Simulation summary

formula  system  functional  remark  result
non-crystalline Ga-Zn oxide of metal composition Ga:Zn = 2:1  Ga atom (bonded to 4 O; 3.52 Å from the defect) at an O vacancy (charge 0; the missing O was bonded to 2 Ga and 1 Zn; nearest metals Ga at 1.4 Å, Ga at 1.7 Å, Zn at 2.1 Å, Ga at 3.5 Å and Ga at 3.8 Å)  DFT (r2SCAN)  such values missed their lab check; a learned potential made the glass  quadrupole coupling C_Q of ⁷¹Ga 15.6 MHz; field-gradient asymmetry η 0.69
glassy Ga₂O₃  Ga atom (bonded to 5 O; 3.13 Å from the defect) at an O vacancy (charge 0; the missing O was bonded to 4 Ga; nearest metals Ga at 2.0 Å, Ga at 2.1 Å, Ga at 2.3 Å, Ga at 2.3 Å and Ga at 3.1 Å)  LAK on r2SCAN geometries  such values missed their lab check; a learned potential made the glass  quadrupole coupling C_Q of ⁷¹Ga 17.5 MHz
non-crystalline In-Ga oxide of metal composition In:Ga = 1:5  Ga atom (bonded to 5 O at 1.88 to 2.02 Å) (the lower in coupling of 2 such), no defects, quench #8  DFT (r2SCAN)  such values missed their lab check; a learned potential made the glass; the sign means little, as η is near 1  quadrupole coupling C_Q of ⁷¹Ga -7.0 MHz; field-gradient asymmetry η 0.95
non-crystalline Ga-Zn oxide of metal composition Ga:Zn = 5:1  Ga atom (bonded to 4 O; 3.77 Å from the defect) at interstitial H (charge -1; as a hydroxyl; nearest metals Ga at 2.4 Å, Ga at 2.6 Å, Zn at 2.7 Å, Ga at 3.0 Å and Ga at 3.2 Å)  DFT (r2SCAN)  such values missed their lab check; a learned potential made the glass; metals trap two of the electrons; includes a lasting rearrangement of the glass  quadrupole coupling C_Q of ⁷¹Ga 24.8 MHz; field-gradient asymmetry η 0.37
non-crystalline In-Ga oxide of metal composition In:Ga = 1:1  Ga atom (bonded to 4 O; to 5 O without the defect; 2.38 Å from the defect) at an O vacancy holding two H (charge 0; as two H on metals; the missing O was bonded to 3 In and 1 Ga; nearest metals In at 1.9 Å, In at 2.1 Å, Ga at 2.4 Å, In at 2.5 Å and In at 3.9 Å)  HSE06 on r2SCAN geometries  such values missed their lab check; a learned potential made the glass  quadrupole coupling C_Q of ⁷¹Ga 27.5 MHz
amorphous In-Ga-Zn oxide (In:Ga:Zn = 1:4:1)  Ga atom (bonded to 4 O at 1.81 to 1.94 Å), defect-free, quenched sample 5  DFT (r2SCAN)  such values missed their lab check; a learned potential made the glass  quadrupole coupling C_Q of ⁷¹Ga 17.5 MHz; field-gradient asymmetry η 0.30
non-crystalline In-Ga oxide of metal composition In:Ga = 2:1  Ga atom (bonded to 5 O at 1.87 to 2.10 Å), no defects, quench #4  DFT (r2SCAN)  such values missed their lab check; a learned potential made the glass  quadrupole coupling C_Q of ⁷¹Ga 11.3 MHz; field-gradient asymmetry η 0.74
non-crystalline Ga-Zn oxide of metal composition Ga:Zn = 1:1  Ga atom (bonded to 5 O; 3.37 Å from the defect) at an O vacancy (charge 0; the missing O was bonded to 1 Ga and 3 Zn; nearest metals Zn at 1.6 Å, Ga at 1.6 Å, Zn at 1.8 Å, Ga at 3.0 Å and Zn at 3.0 Å)  LAK on r2SCAN geometries  such values missed their lab check; a learned potential made the glass  quadrupole coupling C_Q of ⁷¹Ga 10.9 MHz
amorphous In-Ga oxide (In:Ga = 1:2)  Ga atom (bonded to 4 O; 2.44 Å from the defect) at interstitial H (charge -1; as a hydroxyl; nearest metals Ga at 2.4 Å, Ga at 2.5 Å, Ga at 2.6 Å, Ga at 2.6 Å and In at 2.8 Å)  HSE06 on r2SCAN geometries  such values missed their lab check; a learned potential made the glass; metals trap two of the electrons, and in HSE06 such forms are almost never as stable as charge +1; includes a lasting rearrangement of the glass  quadrupole coupling C_Q of ⁷¹Ga 28.4 MHz